Calculated properties

compound & space group & system & theory & remark & result \\
\hline
HfPtNiSi2 & I-4m2 & - & r2SCAN+SOC & - & theoretical E_gap 0.00 eV \\
V2B3 & Cmcm & biaxial ε∥ = -2%, (001) plane & r2SCAN+D3(BJ) & - & density of states within about 0.2 eV of the Fermi energy 0.354 states/eV per atom; strain energy Es 15.29 meV per atom; avg. in-plane stress (+ = tension) -15.75 GPa \\
BaSr2Ca3 & P4/mmm & - & PET-MAD-S 1.6 (machine-learned potential) & without LO-TO splitting & highest optical phonon frequency at Γ 134 cm-1 \\
LuIr2Al3 & P6/mmm & - & MACE-MPA-0 (machine-learned potential) & without LO-TO splitting & highest optical phonon frequency at Γ 395 cm-1 \\